Task: estimate the r²SCAN+rVV10 result for the reaction Si-H* + TiBr4 → Si-TiBr3* + HBr on Si(100)-2×1:H, with a single H on every dimer atom (1.18 nm² supercell) (remark: this method missed its lab check on barriers).
Answer: activation energy E$_a$ referenced to the adsorbed state 1.62 eV and apparent activation energy relative to the separated reactants 1.23 eV

Q: What does r²SCAN+rVV10 give for the etch step (*O)2SiF2 + HF(g) → (*O)SiF3 + *OH (HF breaking the Si-O back bond, with a neighbouring group of the surface as the proton's relay; once the site has reacted with 1 HF) on OH-covered amorphous SiO$_2$ (4.1 nm⁻²) (initial bond lengths at one Si site: Si–F 1.57 and 1.57 Å, Si–O 1.61 and 1.61 Å, cell area 1.45 nm²) (remark: this method missed its lab check on barriers; a higher saddle may lie on the way; one patch of a glass that a learned potential made; one site of one small amorphous model; the surface is metastable, as it has a lower form)?
A: The activation energy E$_a$, referenced to the adsorbed state is 1.75 eV, the E$_{TS}$ relative to the separated reactants is 0.95 eV and the reverse activation barrier, E$_a$,rev is 1.58 eV.

Q: What does ωB97M-V//r²SCAN+rVV10 give for the reaction GeH4(g) + Cl* → GeH3* + HCl(g) (exchange with a surface group; the two bonds swap partners) at a surface Ge atom on chlorine-covered germanium (110) surface (1.36 nm² surface cell) (remark: not checked against measurements; includes the strain of a crowded layer)?
A: The E$_a$ (relative to the adsorbed state) is 2.70 eV and the TS energy vs. separated reactants is 2.50 eV.

Q: What does HSE06-D3(BJ)//r²SCAN+rVV10 give for the reaction Ru(tmm)(CO)3 → Ru(tmm)(CO)2* + CO (Ru(tmm)(CO)3 = tricarbonyl(trimethylenemethane)ruthenium) on amorphous Si3N4 with 4.3 F and 4.3 NH per nm² (1.16 nm² cell) (remark: r2SCAN+rVV10 missed its lab check on barriers; its edge-sharing tetrahedra may be unusually reactive; one patch of a glass that a learned potential made; the slab has a lower form)?
A: The activation energy E$_a$ referenced to the adsorbed state is 1.99 eV and the apparent activation energy relative to the separated reactants is 1.22 eV.

Q: What does rev-vdW-DF2//r²SCAN+rVV10 give for the reaction AsH3(g) → AsH2* + H* (dissociative adsorption; AsH2 goes to the Si atom and H to the Ge atom) at two neighbouring rebonded atoms at a step's foot (bare Si and bare Ge) on otherwise H-passivated Si(001)-2×1 surface with rebonded SB steps (4.73 nm² surface cell) (remark: r2SCAN+rVV10 missed its lab check on barriers)?
A: The E$_a$ (relative to the adsorbed state) is 0.08 eV, the TS energy vs. separated reactants is -0.87 eV and the barrier for the reverse reaction is 1.44 eV.